Computed values

Compound  Space group  Case  Method  Remark  Result
Pt₂GeSi  Pmn2₁, no. 31  -  PET-OMat-S (machine-learned potential)  -  enthalpy of formation -0.56 eV/atom
LiLa₂FeO₆  R3̄, no. 148  -  MACE-MPA-0 (machine-learned potential)  not the ground state  minimum optical phonon frequency ω_min at the Γ point (imaginary modes negative) 62.51 1/cm
LuPtP  P-6m2  on the lattice of YPtP  hybrid DFT (HSE06)  -  minimum optical phonon frequency ω_min at the Γ point (imaginary modes negative) 57.84 1/cm
WMoPt2  Pmmm  -  optPBE-vdW  -  volume 15.7 Å³ per atom